HSE06 run on monoclinic HfO₂, Sr replacing Hf adjacent to Sr replacing Hf (remark: the host may rearrange around Sr_Hf–Sr_Hf(+1); a lower state of Sr_Hf–Sr_Hf(+1) may be missing; the host may rearrange around Sr_Hf(+1); the host may rearrange around Sr_Hf(0)) finished: complex binding energy (> 0 is attractive) for Sr_Hf (q = 0) + Sr_Hf (q = +1) → (Sr_Hf–Sr_Hf) (q = +1) = 1.45 eV